DFT results

α-cristobalite SiO2(101) with a single-silanol density of 4.9 nm⁻², reaction O-SiMe2Cl* + H2O → O-SiMe2(OH)* + HCl (co-reactant's ligand exchange; following O-H* + SiMe2Cl2 → O-SiMe2Cl* + HCl; the grafted Si is bonded to one O of the surface), in-plane supercell area of 1.63 nm²; r²SCAN+rVV10; post-reaction bond distance R(Si-O) of the newly formed bond 1.65 Å; post-reaction bond distance R(H-O) of the newly formed bond 0.98 Å
Br/Si(100)-(2×1) with Br-Si-Si-Br dimers, etch step (*Si)2(*SiBr)SiBr + H2O(g) → (*Si)2(*SiBr)Si(OH) + HBr(g) (H2O replacing Br), simulation cell of 1.18 nm²; r²SCAN+rVV10; Si–O distance of the newly created bond at the product geometry 1.64 Å